At the r2SCAN+rVV10 with HSE06 band edges level, KNdS$_2$ (10-14) with a Mg$_3$P$_2$ (100) overlayer (remark: 4f levels left out) shows a valence band offset (Mg$_3$P$_2$ relative to KNdS$_2$) of 0.77 eV and a conduction band offset (Mg$_3$P$_2$ relative to KNdS$_2$) of -0.07 eV.

At the r2SCAN+rVV10 with HSE06 band edges level, ThSe$_2$ (001) with a hexagonal ZnS (0001)A [4H polytype] overlayer shows a valence band offset (ZnS relative to ThSe$_2$) of -1.76 eV and a conduction band offset (ZnS relative to ThSe$_2$) of 0.63 eV.

At the r2SCAN with HSE06 band edges level, a V$_3$Si contact to Si (001), with Se segregation (remark: this method failed its lab check) shows an n-type Schottky barrier height of 0.43 eV and a p-type Schottky barrier height of 0.69 eV.

At the r2SCAN+rVV10 level, Pm-3m Ti3AlC(100) on P63/m Si3N4(10-10) shows a shortest distance across the interface of 1.84 Å and an interface dipole of -0.59 eV.

According to r2SCAN+rVV10 with HSE06 band edges, LiI (110) with a PbTi$_3$O$_7$ (100) overlayer has a valence band offset (PbTi$_3$O$_7$ relative to LiI) of -0.27 eV and a conduction band offset (PbTi$_3$O$_7$ relative to LiI) of -1.95 eV.

According to r2SCAN+rVV10, Ta$_2$Te$_3$ (20-1)/ZnSe (110) (remark: this method failed a lab check: work of separation) has a work of separation W$_{sep}$ of 0.23 J/m².

According to r2SCAN+rVV10, Ta$_2$C (01−12) covered by Ce (111) has a work of separation W$_{sep}$ of 3.27 J/m², an interfacial work of adhesion (bounded above by 2γ of the metal) of 2.87 J/m², an angle of contact of 0 deg and an interfacial separation of 2.11 Å.

At the hybrid DFT (HSE06) level, F-43m ZnTe(110) on F-43m CuI(110) (remark: not checked against measurements) shows a valence band offset (ZnTe relative to CuI) of 0.03 eV and a conduction band offset (ZnTe relative to CuI) of -0.48 eV.